First-principles data

r²SCAN molecular dynamics gives one impact of a neutral 25 eV Kr atom on Cl/Si(100) at a coverage of 10.2 atoms/nm² (starting from the clean p(2×2) buckled-dimer surface) (incident along the normal, aimed at a point 0.1 Å from the highest Si atom, on a line that passes 1.85 Å from Cl 1.0 Å above the top and 0.10 Å from Si at the top, slab at 0 K, depths below the host's highest atom, negative above it) (remark: one trajectory, not a mean) a projectile kinetic energy at 1.3 fs of 25.02 eV, a projectile kinetic energy at 9.8 fs of 24.91 eV, a projectile kinetic energy at 18.5 fs of 24.04 eV, a projectile kinetic energy at 27.4 fs of 20.33 eV, a projectile kinetic energy at 37.8 fs of 11.11 eV and a projectile kinetic energy at 43.2 fs of 5.54 eV.
r²SCAN molecular dynamics gives one impact of a neutral 25 eV Ar atom on α-quartz SiO₂(0001), 9.7 geminal silanols/nm², after OH → F exchange of 9.7 per nm² (incident along the normal, aimed at a point 0.1 Å from the highest Si atom, on a line that passes 0.91 Å from F 1.3 Å above the top and 0.10 Å from Si at the top, slab at 0 K, depths below the host's highest atom, negative above it) (remark: the total energy wasn't well conserved; one trajectory, not a mean) a projectile kinetic energy at 63.9 fs of 1.95 eV, a projectile kinetic energy at 127.5 fs of 0.32 eV, a projectile kinetic energy at 210.1 fs of 0.31 eV, a projectile kinetic energy at 251.5 fs of 0.32 eV and a projectile kinetic energy at 334.7 fs of 0.34 eV.
r²SCAN molecular dynamics gives one impact of a neutral 50 eV Ar atom on amorphous Si₃N₄ with NH₂ and NH (rearranged configuration) (incident at 55° from the normal, on a line that passes 1.34 Å from H 2.4 Å below the top and 1.36 Å from N 3.0 Å below the top, slab at 0 K, depths below the host's highest atom, negative above it) (remark: one trajectory, not a mean; a learned potential made the glass) a projectile kinetic energy at 0.8 fs of 50.02 eV, a projectile kinetic energy at 5 fs of 49.98 eV, a projectile kinetic energy at 9.2 fs of 49.79 eV, a projectile kinetic energy at 13.4 fs of 49.20 eV, a projectile kinetic energy at 17.6 fs of 47.32 eV and a projectile kinetic energy at 22 fs of 42.88 eV.
r²SCAN molecular dynamics predicts that one impact of a neutral 50 eV Xe atom on fluorinated m-HfO₂(1̄11) slab with F coverage of 18.3 nm⁻² (incident along the normal, on a line that passes 1.14 Å from F 1.0 Å above the top and 1.30 Å from Hf 0.5 Å below the top, slab at 0 K, depths below the host's highest atom, negative above it) (remark: one trajectory, not a mean) has a projectile kinetic energy at 1.3 fs of 50.02 eV, a projectile kinetic energy at 8.9 fs of 49.93 eV, a projectile kinetic energy at 16.5 fs of 48.99 eV, a projectile kinetic energy at 24.3 fs of 44.73 eV, a projectile kinetic energy at 32.6 fs of 37.34 eV and a projectile kinetic energy at 41.6 fs of 27.71 eV.
r²SCAN molecular dynamics gives one impact of a neutral 25 eV Ar atom on hydroxylated α-Al2O3(0001), with 15.3 bridging OH per nm² (incident along the normal, on a line that passes 1.44 Å from H 0.8 Å above the top and 0.95 Å from O at the top, slab at 0 K, at the moment of the greatest force on the projectile) (remark: the total energy wasn't well conserved; one trajectory, not a mean) a kinetic energy of the projectile of 15.10 eV.